First-principles data

According to r2SCAN+U, tetragonal Ba₂VO₄ (I4/mmm, tetragonal) has a ΔE_f of -2.9 eV/atom.
According to r2SCAN, orthorhombic RhAsS (Pca2₁, orthorhombic) has a ΔE_f of -0.7 eV/atom.
According to r2SCAN+U+rVV10, pakhomovskyite (Co₃(PO₄)₂·8H₂O) has a ΔE_f of -1.4 eV/atom.
At the r2SCAN level, tetragonal AgBS₂ (I-42d, tetragonal) shows a ΔE_f of -0.3 eV/atom.
At the r2SCAN level, Ca3Ga3NbSi2O14 (P321) shows a ΔE_f of -2.9 eV/atom.
At the r2SCAN level, triclinic Y₁₁Nb₃O₂₄ (P1, triclinic) shows a ΔE_f of -3.7 eV/atom.
At the r2SCAN level, inverse perovskite Sc₃AlC shows a ΔE_f of -0.7 eV/atom.
According to r2SCAN+rVV10, cubic perovskite CsCaBr3 (Pm-3m) has a ΔE_f of -2.3 eV/atom.
At the r2SCAN level, CaAgInF6 (P42nm) shows a ΔE_f of -2.9 eV/atom.
According to r2SCAN, CaMoO4 (C2/m) has a ΔE_f of -2.7 eV/atom. In experiments on CaMoO4 (I41/a), the formation enthalpy is -1546.8 kJ/mol (298 K).
At the r2SCAN+rVV10 level, Sn3F8 (P21/c) shows a ΔE_f of -2.6 eV/atom.
At the r2SCAN level, triclinic PtAuF₆ (P-1, triclinic) shows a ΔE_f of -1.3 eV/atom.
At the r2SCAN level, orthorhombic RbNaMgP₂O₇ (Cmc2₁, orthorhombic) shows a ΔE_f of -2.6 eV/atom.
At the r2SCAN+U level, tetragonal Sr₂FeO₃Cl (P4/nmm, tetragonal) shows a ΔE_f of -2.7 eV/atom.
At the r2SCAN level, monoclinic Na₂PdF₄ (P2₁/c, monoclinic) shows a ΔE_f of -2.3 eV/atom.
At the r2SCAN level, cubic Ti₄P₃ (I-43d, cubic) shows a ΔE_f of -1.2 eV/atom.
According to r2SCAN+U, tetragonal Gd₂NiO₄ (I4/mmm, tetragonal) has a ΔE_f of -2.9 eV/atom.
At the r2SCAN+rVV10 level, trigonal W₂MoTe₄Se₂ (P3m1, trigonal) shows a ΔE_f of -0.3 eV/atom.
At the r2SCAN level, orthorhombic Tm(SeO₃)Cl (Pnma, orthorhombic) shows a ΔE_f of -2.3 eV/atom.
According to r2SCAN+rVV10, monoclinic KCeSiS₄ (P2₁/m, monoclinic) has a ΔE_f of -1.7 eV/atom.
According to r2SCAN, orthorhombic Ca₃IrN₃ (Cmcm, orthorhombic) has a ΔE_f of -0.8 eV/atom.
At the r2SCAN level, orthorhombic BaAuSeF (Cmme, orthorhombic) shows a ΔE_f of -2.2 eV/atom.
At the r2SCAN level, triclinic CaRuO₄ (P-1, triclinic) shows a ΔE_f of -1.8 eV/atom.
At the r2SCAN level, hexagonal TiV₄S₈ (P6₃/mmc, hexagonal) shows a ΔE_f of -1.2 eV/atom.
According to r2SCAN+rVV10, monoclinic Pr₂BC (C2/m, monoclinic) has a ΔE_f of -0.4 eV/atom.
At the r2SCAN+rVV10 level, tetragonal KCeSe₄ (P4/nbm, tetragonal) shows a ΔE_f of -1.4 eV/atom.
At the r2SCAN level, tetragonal ordered Mg₀.₉₃₇₅Zn₀.₀₆₂₅O (P4/mmm, tetragonal) shows a ΔE_f of -2.9 eV/atom.
At the r2SCAN level, SrIn (Fdd2) shows a ΔE_f of -0.6 eV/atom.
At the r2SCAN level, rhombohedral Cu₂MnCr₃Se₈ (R-3m, rhombohedral) shows a ΔE_f of -0.7 eV/atom.
At the r2SCAN+rVV10 level, monoclinic Zn(NO₃)₂·2H₂O (P2₁/c, monoclinic) shows a ΔE_f of -0.8 eV/atom. Experiment gives it a formation enthalpy of -265.36 kcal/mol for Zn(NO3)2(H2O)2 (298.15 K).
At the r2SCAN+U level, orthorhombic MnTeO₃ (Pnma, orthorhombic) shows a ΔE_f of -1.5 eV/atom.
At the r2SCAN level, tetragonal BiTaO₄ (I4₁/a, tetragonal) shows a ΔE_f of -2.4 eV/atom.